With r²SCAN, we obtain for the (102) surface of Cu2InBS4 (I-4) an E_surf of 0.5 J/m^2.
With r²SCAN, we obtain for the Al2Hf4NbTa(001) surface (Amm2) an E_surf of 2.1 J/m^2.
With r2SCAN+rVV10, we obtain for the (01-12) surface of Bi2Sb (P-3m1) an E_surf of 0.5 J/m^2.
Calculations on the MnP-type GePt(011) surface with r²SCAN yield an E_surf of 0.9 J/m^2.